Calculated properties

| Formula | Case | Theory | Remark | ¹⁷O NMR quadrupolar coupling parameter C_Q [MHz] |
|---|---|---|---|---|
| InGaZnO$_{4}$ quenched into the amorphous state at 270 K ps⁻¹ | O atom (bonded to 2 Ga and 1 Zn at 1.84 to 2.08 Å), quenched, defect-free, sample ID 6 | r²SCAN with semicore states | such values missed their lab check; a learned potential made the glass; the sign means little, as η is near 1 | -3.96 |